First-principles data

compound & space group & system & method & result \\
\hline
FeCo4Ni2 & R3m & - & SevenNet-0 (machine-learned potential) & C$_{44}$ 41.94 GPa; polycrystalline Poisson's ratio ν (Hill average) 0.366; v$_L$ (polycrystal) 5.766 km/s; polycrystalline shear wave velocity 2.654 km/s; Θ$_D$ (elastic) 407.9 K \\
Mo$_2$CrNiN & P4/mmm, #123 & - & MACE-MPA-0 (machine-learned potential) & C$_{44}$ 69.74 GPa; polycrystalline Poisson's ratio ν (Hill average) 0.362; v$_L$ (polycrystal) 6.539 km/s; polycrystalline shear wave velocity 3.038 km/s; Θ$_D$ (elastic) 439.0 K \\
P2-type sodium cobalt oxide & - & - & PET-OMat-S (machine-learned potential) & C$_{44}$ 54.77 GPa; polycrystalline Poisson's ratio ν (Hill average) 0.252; v$_L$ (polycrystal) 7.024 km/s; polycrystalline shear wave velocity 4.043 km/s; Θ$_D$ (elastic) 627.8 K \\
CrNi$_2$Ga & P4/mmm, #123 & - & MACE-MPA-0 (machine-learned potential) & C$_{44}$ 91.17 GPa; polycrystalline Poisson's ratio ν (Hill average) 0.329; v$_L$ (polycrystal) 5.284 km/s; polycrystalline shear wave velocity 2.665 km/s; Θ$_D$ (elastic) 384.3 K \\
Mg$_3$HfAu$_4$ & P4/mmm, #123 & - & MACE-MPA-0 (machine-learned potential) & C$_{44}$ 50.78 GPa; polycrystalline Poisson's ratio ν (Hill average) 0.322 \\
Pd$_8$Al & I4/mmm, #139 & - & EAM (force field) & C$_{44}$ 63.98 GPa; polycrystalline Poisson's ratio ν (Hill average) 0.378; v$_L$ (polycrystal) 4.626 km/s; polycrystalline shear wave velocity 2.046 km/s; Θ$_D$ (elastic) 279.4 K \\
FeV$_2$InN & P4/mmm, #123 & at the lattice parameters of FeCo$_2$InN & PET-OMat-S (machine-learned potential) & C$_{44}$ 121.0 GPa; polycrystalline Poisson's ratio ν (Hill average) 0.321; v$_L$ (polycrystal) 6.986 km/s; polycrystalline shear wave velocity 3.587 km/s; Θ$_D$ (elastic) 530.8 K \\
SrTlO$_6$Br & P312, #149 & - & MACE-MPA-0 (machine-learned potential) & C$_{44}$ 25.81 GPa; polycrystalline Poisson's ratio ν (Hill average) 0.325; v$_L$ (polycrystal) 4.516 km/s; polycrystalline shear wave velocity 2.298 km/s; Θ$_D$ (elastic) 306.7 K \\